First-principles data

compound  space group  system  method  remark  structural energy difference relative to the Imm2 form [meV per atom]
hexagonal SiC  P-6m2  -  non-SCC DFTB (tight binding)  -  716.8
zinc-blende SiGe  F-43m  -  revPBE  doubtful: it includes the strain energy of another functional's geometry  7.38
rhombohedral ZnCa<sub>3</sub>O<sub>4</sub>  R-3m  -  GGA-PBEsol  doubtful: it includes the strain energy of another functional's geometry  -80.92
orthorhombic MgSiO<sub>3</sub>  Imm2  initial space group Cm  rigid-ion Morse (force field)  -  0.00
zinc-blende SnGe  -  -  DFT-LDA  doubtful: it includes the strain energy of another functional's geometry  -33.24
tetragonal SnSi<sub>2</sub>  I4/mmm  -  PET-OMAD-S (machine-learned potential)  -  194.0
GeC  P63/mmc  -  PET-OMAD-S (machine-learned potential)  doubtful: it includes the strain energy of another functional's geometry  437.0
Bi2Te3-type In2Te3  R-3m  -  LDA (VWN)  doubtful: it includes the strain energy of another functional's geometry  -5.10